Calculations on an Ag8Hg4Ge3VO16(20-1) slab (space group Cm) with r2SCAN meta-GGA (remark: perhaps lowered by a distortion) yield a surface energy per unit area of 0.45 J m⁻².
Calculations on a CaLa8Sc7O24(1-10) slab (space group P-1) with DFT (PBEsol) yield a surface energy per unit area of 1.06 J m⁻².
Calculations on the (110) surface of NaScSi2O6 (space group C2/c) with r2SCAN meta-GGA yield a surface energy per unit area of 0.97 J m⁻².
Calculations on a KSbSe2(011) slab (space group P-1) with r²SCAN+rVV10 yield a surface energy per unit area of 0.27 J m⁻².
With r2SCAN meta-GGA, we obtain for a Re2FeSi(011) slab (space group Imm2) a surface energy per unit area of 2.56 J m⁻².
With r2SCAN meta-GGA, we obtain for a KCd2Ge2(112) slab (space group I4/mmm) a surface energy per unit area of 0.60 J m⁻².
With r2SCAN meta-GGA, we obtain for a Ca7PbTi8O24(112) slab (space group I-4m2) a surface energy per unit area of 1.39 J m⁻².
Calculations on a NiInO3(010) slab (space group Pnma) with r2SCAN meta-GGA yield a surface energy per unit area of 1.56 J m⁻².
With r2SCAN meta-GGA, we obtain for the (01-1) surface of La12Ga20O47Te (space group P1) a surface energy per unit area of 1.01 J m⁻².
Calculations on a MgAl2Ge2(10-11) slab (space group P-3m1) with r2SCAN meta-GGA yield a surface energy per unit area of 0.64 J m⁻².
With r²SCAN+rVV10, we obtain for the (201) surface of InBF4 (space group Pnma) a surface energy per unit area of 0.21 J m⁻².
With r2SCAN meta-GGA, we obtain for a Nd2PtO4(111) slab (space group Cmce) (remark: may be polar) a surface energy per unit area of 1.30 J m⁻².
With r2SCAN meta-GGA, we obtain for a SrSi4O9(10-10) slab (space group P321) a surface energy per unit area of 1.35 J m⁻².
Calculations on a ZrNbAl6(112) slab (space group P4/mmm) with r²SCAN+rVV10 yield a surface energy per unit area of 1.87 J m⁻².
Calculations on a Zn8GeSi7Sb16(212) slab (space group I-4) with r2SCAN meta-GGA (remark: may be polar) yield a surface energy per unit area of 0.67 J m⁻².
Calculations on a ScB4(001) slab (space group P4/mbm) with r²SCAN+rVV10 yield a surface energy per unit area of 2.26 J m⁻².
Calculations on a NdVO3(111) slab (space group Pnma) with r2SCAN meta-GGA (remark: may be polar) yield a surface energy per unit area of 1.62 J m⁻².
Calculations on a β-NbPd3(021) slab with r2SCAN meta-GGA yield a surface energy per unit area of 2.15 J m⁻².
With r²SCAN+rVV10, we obtain for the (111) surface of L12 Pt3Ag (space group Pm-3m) a surface energy per unit area of 1.82 J m⁻².
Calculations on a TiZn16Ge15As8P24(1-21) slab (space group P1) with r2SCAN meta-GGA (remark: may be polar) yield a surface energy per unit area of 0.95 J m⁻².
Calculations on a Ti6ON2(001) slab (space group P4_2/mnm) with r²SCAN+rVV10 yield a surface energy per unit area of 2.82 J m⁻².
With r2SCAN meta-GGA, we obtain for a HoGa(221) slab (space group Pm-3m) a surface energy per unit area of 1.21 J m⁻².
With r2SCAN meta-GGA, we obtain for a Cu2Au5Al(201) slab (space group Pbam) a surface energy per unit area of 0.99 J m⁻².
Calculations on a B2 LaCd(110) slab with r2SCAN meta-GGA yield a surface energy per unit area of 0.80 J m⁻².
With r2SCAN meta-GGA, we obtain for the (100) surface of ScPtZn2 (space group Pmmn) a surface energy per unit area of 1.38 J m⁻².
With r2SCAN meta-GGA, we obtain for a ZrNbPd6(112) slab (space group P4/mmm) a surface energy per unit area of 1.48 J m⁻².
Calculations on the (213) surface of CaNd2Te4 (space group I-42d) with r²SCAN+rVV10 (remark: perhaps lowered by a distortion) yield a surface energy per unit area of 0.64 J m⁻².
With r²SCAN+rVV10, we obtain for a Sr2NbMoO6(31-1) slab (space group C2/m) a surface energy per unit area of 1.70 J m⁻².
With r2SCAN meta-GGA, we obtain for a TaPt2Be(001) slab (space group P4/mmm) a surface energy per unit area of 2.09 J m⁻².
Calculations on a Sc3S2(10-10) slab (space group P6_3mc) with r²SCAN+rVV10 yield a surface energy per unit area of 1.07 J m⁻².
With r2SCAN meta-GGA, we obtain for a Cu2ZnSiSeS3(111) slab (space group Cm) a surface energy per unit area of 0.55 J m⁻².
Calculations on the (107) surface of Ag2CdIn2S5 (space group I-42d) with r2SCAN meta-GGA (remark: may be polar) yield a surface energy per unit area of 0.53 J m⁻².